Simulation summary

Formula	Symmetry	System	Method	Remark	Result	measured
HfCu3S4	P-43m	-	r2SCAN+SOC	-	average volume per atom 21.1 Å3/atom	-
In4P3Sb	R3m	on the lattice of In4As3Sb	GGA-PBEsol	without LO-TO splitting	top zone-centre optical mode 286 1/cm	-
Cu2Al	P-3m1, no. 164	-	PET-OMAD-S (machine-learned potential)	-	formation energy from the elements -0.20 eV per atom	Cu2Al (γ): formation enthalpy -68.9 kJ/mol
MgCdHg2Te4	P-42m, no. 111	-	SCAN+rVV10	-	formation energy from the elements -0.41 eV per atom	-